Simulation summary

SbTeTh(100) surface in P4/nmm, 8.8 Å thick film | r2SCAN | mean distance to the closest neighbouring atom 3.142 Å | z$_{max}$ − z$_{min}$ of the slab's atomic positions 7.069 Å | minimum interatomic distance 3.014 Å
ordered Hf$_{0.5}$Ti$_{0.5}$N(010) surface in Pmmn, 6.6 Å thick film | PBEsol | mean distance to the closest neighbouring atom 2.109 Å | z$_{max}$ − z$_{min}$ of the slab's atomic positions 4.521 Å | minimum interatomic distance 1.997 Å
SSeTi in P3m1, 2D sheet, 3 layers thick | PBE+D3(BJ) | mean distance to the closest neighbouring atom 2.451 Å | thickness t measured between outermost atomic centres 14.56 Å | average spacing between adjacent layers 5.779 Å
3R-MoS2 in R3m, sheet, 2 layers | PBE+D3(BJ) | mean distance to the closest neighbouring atom 2.400 Å | thickness t measured between outermost atomic centres 9.153 Å | average spacing between adjacent layers 6.020 Å
ordered In$_{0.75}$Al$_{0.25}$P(11-20) surface in P3m1, 4.1 Å thick film | PBEsol | mean distance to the closest neighbouring atom 2.415 Å | z$_{max}$ − z$_{min}$ of the slab's atomic positions 2.596 Å | minimum interatomic distance 2.305 Å
Ca$_2$CdPd(010) surface in Amm2, 6.2 Å thick film | PBE | mean distance to the closest neighbouring atom 2.889 Å | z$_{max}$ − z$_{min}$ of the slab's atomic positions 4.970 Å | minimum interatomic distance 2.786 Å
ordered Sc$_{0.5}$Ga$_{0.5}$N(11-20) surface in P3m1, 10.1 Å thick film | PBEsol | mean distance to the closest neighbouring atom 1.946 Å | z$_{max}$ − z$_{min}$ of the slab's atomic positions 8.633 Å | minimum interatomic distance 1.857 Å
CdCl$_4$Co in C2/m, 2D sheet, 1L nanosheet | rev-vdW-DF2 | mean distance to the closest neighbouring atom 2.479 Å | thickness t measured between outermost atomic centres 2.842 Å | lattice parameter a 3.653 Å | lattice parameter b 6.460 Å
alpha-PbO2-type GeO2 in Pbcn, (001) surface, 7.2 Å film | PBEsol | mean distance to the closest neighbouring atom 1.790 Å | z$_{max}$ − z$_{min}$ of the slab's atomic positions 6.730 Å | minimum interatomic distance 1.753 Å
TiPdSi2 in Pmn21, (100) surface, 3.9 Å film | PBEsol | mean distance to the closest neighbouring atom 2.455 Å | z$_{max}$ − z$_{min}$ of the slab's atomic positions 2.267 Å | minimum interatomic distance 2.421 Å
cubic NZr(001) surface, 11.5 Å thick film | PBE | mean distance to the closest neighbouring atom 2.256 Å | z$_{max}$ − z$_{min}$ of the slab's atomic positions 9.331 Å | minimum interatomic distance 2.188 Å
Ru2PtNi in C2/m, (010) surface, 8.1 Å film | PBE | mean distance to the closest neighbouring atom 2.540 Å | z$_{max}$ − z$_{min}$ of the slab's atomic positions 6.644 Å | minimum interatomic distance 2.502 Å
CGe$_2$O$_2$ in I-4m2, 2D sheet, 3 layers thick | PBE+D3(BJ) | mean distance to the closest neighbouring atom 1.846 Å | thickness t measured between outermost atomic centres 16.64 Å | average spacing between adjacent layers 6.229 Å
lautite (CuAsS) in Pnma, (100) surface, 16.8 Å film | LDA | mean distance to the closest neighbouring atom 2.229 Å | z$_{max}$ − z$_{min}$ of the slab's atomic positions 15.09 Å | minimum interatomic distance 2.176 Å
HfMoN$_2$(11-20) surface in P-6m2, 9.1 Å thick film | PBE | mean distance to the closest neighbouring atom 2.054 Å | z$_{max}$ − z$_{min}$ of the slab's atomic positions 7.718 Å | minimum interatomic distance 2.007 Å
marcasite FeTe2 in Pnnm, (010) surface, 12.3 Å film | PBEsol | mean distance to the closest neighbouring atom 2.498 Å | z$_{max}$ − z$_{min}$ of the slab's atomic positions 11.36 Å | minimum interatomic distance 2.447 Å
ordered Mg$_{0.5}$Zn$_{0.5}$Cl$_2$ in C2/m, 2D sheet, 2 layers thick | PBE+D3(BJ) | mean distance to the closest neighbouring atom 2.480 Å | thickness t measured between outermost atomic centres 8.668 Å | average spacing between adjacent layers 5.893 Å
Cl$_2$ILi$_3$(110) surface in I4/mmm, 5.5 Å thick film | r2SCAN (remark: doubtful) | mean distance to the closest neighbouring atom 2.499 Å | minimum interatomic distance 2.353 Å
ScNbGa2 in P4/mmm, (110) surface, 10.2 Å film | PBEsol | mean distance to the closest neighbouring atom 2.812 Å | z$_{max}$ − z$_{min}$ of the slab's atomic positions 8.544 Å | minimum interatomic distance 2.724 Å
HfN$_2$W(11-20) surface in P-6m2, 7.3 Å thick film | PBEsol | mean distance to the closest neighbouring atom 2.107 Å | z$_{max}$ − z$_{min}$ of the slab's atomic positions 5.997 Å | minimum interatomic distance 1.998 Å
CoCuPt$_2$(110) surface in Pmmm, 4.3 Å thick film | PBEsol | mean distance to the closest neighbouring atom 2.533 Å | z$_{max}$ − z$_{min}$ of the slab's atomic positions 2.196 Å | minimum interatomic distance 2.486 Å
Hf$_2$Se$_6$Zr in C2/m, 2D sheet, 2 layers thick | PBE+D3(BJ) | mean distance to the closest neighbouring atom 2.668 Å | thickness t measured between outermost atomic centres 9.258 Å | average spacing between adjacent layers 6.081 Å
PdPtTe4O10 in P-1, sheet, 2 layers | rVV10 | mean distance to the closest neighbouring atom 1.947 Å | thickness t measured between outermost atomic centres 11.00 Å | average spacing between adjacent layers 5.074 Å
ordered NiGe$_{0.5}$Si$_{0.5}$(100) surface in P2$_1$, 18.2 Å thick film | LDA | mean distance to the closest neighbouring atom 2.320 Å | z$_{max}$ − z$_{min}$ of the slab's atomic positions 17.01 Å | minimum interatomic distance 2.217 Å
CaBi2 in Cmcm, (001) surface, 11.3 Å film | r2SCAN | mean distance to the closest neighbouring atom 3.203 Å | z$_{max}$ − z$_{min}$ of the slab's atomic positions 9.321 Å | minimum interatomic distance 2.986 Å
Pt$_3$SSe$_5$ in R3, 2D sheet, 2 layers thick | PBE+D3(BJ) | mean distance to the closest neighbouring atom 2.470 Å | thickness t measured between outermost atomic centres 7.619 Å | average spacing between adjacent layers 4.967 Å
ordered Sn$_{0.5}$Ge$_{0.5}$S$_{0.5}$Se$_{0.5}$(110) surface in Pmc2$_1$, 14.6 Å thick film | PBEsol | mean distance to the closest neighbouring atom 2.496 Å | z$_{max}$ − z$_{min}$ of the slab's atomic positions 12.89 Å | minimum interatomic distance 2.323 Å
CoNiSi$_6$Ti(100) surface in I4mm, 7.2 Å thick film | LDA | mean distance to the closest neighbouring atom 2.311 Å | z$_{max}$ − z$_{min}$ of the slab's atomic positions 5.658 Å | minimum interatomic distance 2.201 Å
GeSiV(110) surface in F222, 4.1 Å thick film | PBE | mean distance to the closest neighbouring atom 2.433 Å | z$_{max}$ − z$_{min}$ of the slab's atomic positions 2.535 Å | minimum interatomic distance 2.154 Å
CeRh2P2 in P4/nmm, (100) surface, 8.2 Å film | PBEsol | mean distance to the closest neighbouring atom 2.436 Å | z$_{max}$ − z$_{min}$ of the slab's atomic positions 6.635 Å | minimum interatomic distance 2.264 Å
NaPZn(100) surface in P4/nmm, 12.0 Å thick film | PBEsol | mean distance to the closest neighbouring atom 2.584 Å | z$_{max}$ − z$_{min}$ of the slab's atomic positions 10.03 Å | minimum interatomic distance 2.306 Å
orthorhombic PtSi(100) surface, 8.5 Å thick film | PBE | mean distance to the closest neighbouring atom 2.406 Å | z$_{max}$ − z$_{min}$ of the slab's atomic positions 7.465 Å | minimum interatomic distance 2.368 Å